Calculated properties

[r2SCAN] Si-doped GaAlAs2 (P-4m2, 1.4×10²¹ cm⁻³, 12.5% of Al sites substituted), neutral dopants arranged periodically in an ordered alloy, fixed undoped r2SCAN cell, without spin-orbit interaction (remark: not checked against measurements; the sampled k-points may miss some valleys): Fermi energy measured from the bottom of the conduction band in the dopant-free host with as many added electrons and a uniform neutralizing background = 0.548 eV
[r2SCAN] CdTe (F-43m) at a substitutional Cl doping level of 4.5×10²⁰ cm⁻³ (Te-site dopant fraction x = 3.12%), regular array of uncharged dopant atoms, r2SCAN+rVV10-optimized cell of the undoped host, spin-orbit effects omitted (remark: not checked against measurements; the Fermi level is uncertain; the sampled k-points may miss some valleys): Fermi energy EF above the conduction-band minimum (CBM) = 0.950 eV
[TASK on r2SCAN geometries] ZnTe (F-43m) at a substitutional I doping level of 2.8×10²⁰ cm⁻³ (Te-site dopant fraction x = 1.56%), regular array of uncharged dopant atoms, r2SCAN+rVV10-optimized cell of the undoped host, spin-orbit effects omitted (remark: not checked against measurements; the sampled k-points may miss some valleys): Fermi energy EF above the conduction-band minimum (CBM) = 0.395 eV
[r2SCAN] MgZnO2 in space group Pmc2₁ with 3.12% In substitution on the Mg sublattice, 6.6×10²⁰ cm⁻³, neutral dopants arranged periodically in an ordered alloy, fixed undoped r2SCAN cell, without spin-orbit interaction (remark: not checked against measurements): Fermi energy EF above the conduction-band minimum (CBM) = 0.675 eV
[r2SCAN] W-doped Zn2SnO4 (P4122) with 3.12% of the Zn sites substituted (7.7×10²⁰ cm⁻³), ordered neutral dopants, site CN = 6 (O neighbors), undoped-host lattice (r2SCAN), site sym. 2, w/o SOC (remark: not checked against measurements): Fermi energy referenced to the CBM (RBA, dopant-free host, same electron density) = 0.966 eV, electronic density of states at EF from the undoped band structure, rigidly filled with the same number of conduction electrons = 1.5e+21 per eV per cm³
[HSE06 on r2SCAN geometries] 3C-SiC crystal (F-43m) with 1.5×10²¹ selenium atoms per cubic centimeter incorporated on 3.12% of its silicon sites, neutral dopants in a periodic supercell, lattice constants fixed at the undoped r2SCAN values, -43m site symmetry, without SOC (remark: not checked against measurements; another form is close in energy, and other methods may prefer it): Fermi energy referenced to the CBM (RBA, dopant-free host, same electron density) = 0.983 eV, electronic density of states at EF from the undoped band structure, rigidly filled with the same number of conduction electrons = 5.4e+21 per eV per cm³
[TASK on r2SCAN geometries] BAs (F-43m) at a substitutional Si doping level of 5.7×10²⁰ cm⁻³ (B-site dopant fraction x = 1.56%), regularly spaced neutral dopants, constrained to the pristine r2SCAN cell, no SO coupling (remark: not checked against measurements): Fermi energy referenced to the CBM (RBA, dopant-free host, same electron density) = 0.205 eV, electronic density of states at EF from the undoped band structure, rigidly filled with the same number of conduction electrons = 4.4e+21 per eV per cm³
[LAK on r2SCAN geometries] MgZnO2 (Pmc21) with Ga on 3.12% of the Mg sites (6.6×10²⁰ cm⁻³), ordered alloy, periodic array of neutral dopants, at the undoped r2SCAN lattice, no spin-orbit coupling (remark: not checked against measurements): Fermi energy measured from the bottom of the conduction band in the dopant-free host with as many added electrons and a uniform neutralizing background = 0.741 eV
[r2SCAN] W-substituted cubic SrTiO3 (Pm-3m) ([W] = 1.0×10²¹ cm⁻³, 6.25% of Ti sites), regularly spaced neutral dopants, constrained to the pristine r2SCAN cell, no SO coupling (remark: not checked against measurements): Fermi energy measured from the bottom of the conduction band in the dopant-free host with as many added electrons and a uniform neutralizing background = 0.227 eV
[LAK on r2SCAN geometries] hexagonal wurtzite CdS (P6₃mc) containing 5.5×10²⁰ In per cm³ on Cd sites, 2.78% of them, regular array of uncharged dopant atoms, r2SCAN+rVV10-optimized cell of the undoped host, spin-orbit effects omitted (remark: not checked against measurements): Fermi energy EF above the conduction-band minimum (CBM) = 0.848 eV
[LAK on r2SCAN+rVV10 geometries] Cl-doped γ-InSe (space group R3m), 2% Cl on the Se sublattice, 3.4×10²⁰ cm⁻³, bulk layered crystal, charge-neutral dopants in a periodic supercell, site adjacent to 3 In (upper half of its layer in z), lattice of the undoped host from r2SCAN+rVV10, spin-orbit omitted (remark: not checked against measurements): Fermi energy referenced to the CBM (RBA, dopant-free host, same electron density) = 0.608 eV, electronic density of states at EF from the undoped band structure, rigidly filled with the same number of conduction electrons = 4e+21 per eV per cm³
[TASK on r2SCAN geometries] arsenic-doped Si3Ge (P-4m2) containing 3.8×10²⁰ cm⁻³ of substitutional As_Si (1.04% of that sublattice), chemically ordered alloy, neutral supercell dopants, site coordinated by 2 Si + 2 Ge, host r2SCAN lattice constants, mm2 site symmetry, SOC neglected (remark: not checked against measurements; another form is close in energy, and other methods may prefer it; the sampled k-points may miss some valleys): Fermi energy EF above the conduction-band minimum (CBM) = 0.338 eV